First-principles data

According to DFT (PBEsol), Bi2CN2O2 (P-3m1, no. 164) (remark: without LO-TO splitting) has a highest Γ-point phonon frequency of 2052 1/cm.

At the MACE-MPA-0 (machine-learned potential) level, RuFeCoGa (P-42m) shows an average volume per atom of 12.8 A^3/atom.

According to hybrid DFT (HSE06), Sr2Cs2PAs (P4mm, no. 99) ((001) plane strained biaxially by -0.75%) has an average volume per atom of 40.0 A^3/atom.

According to PET-OMat-S (machine-learned potential), Tl2BeGeTe4 (Fmm2, no. 42) has an E_f of -0.23 eV atom⁻¹.